{"compound": "wurtzite AlN", "space_group": "P63mc", "system": "Ge on Al's site next to O on N's site, charge -1, spin 1/2, about C1 symmetry, nucleus: Al with 4 N at 1.88 to 1.90 Å, 5.15 Å from the atom with the most spin", "method": "PBEsol on HSE06 geometries", "remark": "this charge is never the stable one", "²⁷Al C_Q [MHz]": 2.01, "Voronoi spin population of the atom [electrons]": 0.008}